First-principles data

amorphous In-Ga-Zn oxide (In:Ga:Zn = 3:1:2), O atom (bonded to 3 In and 1 Zn at 2.01 to 2.19 Å), defect-free, quenched sample 5 by DFT-r2SCAN (remark: such values missed their lab check; a learned potential made the glass; the sign means little, as η is near 1) -> quadrupole coupling C_Q of ¹⁷O 2.27 MHz, field-gradient asymmetry η 0.95
a-In–Ga–Zn–O with cation ratio In:Ga:Zn = 2:1:1, O atom (bonded to 2 In and 1 Ga at 1.83 to 2.18 Å), quenched structure 4, no defects by DFT-r2SCAN (remark: such values missed their lab check; a learned potential made the glass) -> quadrupole coupling C_Q of ¹⁷O 3.94 MHz, field-gradient asymmetry η 0.78
a-InGaZnO4 obtained at a quenching rate of 270 K ps⁻¹, O atom (bonded to 1 In and 2 Ga at 1.83 to 2.07 Å), quenched structure 5, no defects by DFT-r2SCAN (remark: such values missed their lab check; a learned potential made the glass) -> quadrupole coupling C_Q of ¹⁷O 4.52 MHz, field-gradient asymmetry η 0.52
amorphous In-Zn mixed oxide with a molar In-to-Zn ratio of 1:1, O atom (bonded to 3 In and 1 Zn; 3.51 Å from the defect) at interstitial H (charge -1; as a hydroxyl; nearest metals Zn at 2.7 Å, In at 2.7 Å, In at 2.8 Å, Zn at 2.8 Å and In at 3.0 Å) by DFT-r2SCAN (remark: such values missed their lab check; a learned potential made the glass; it may ionize in a larger cell; metals trap two of the electrons, and in HSE06 such forms are almost never as stable as charge +1; includes a lasting rearrangement of the glass) -> quadrupole coupling C_Q of ¹⁷O 2.34 MHz, field-gradient asymmetry η 0.44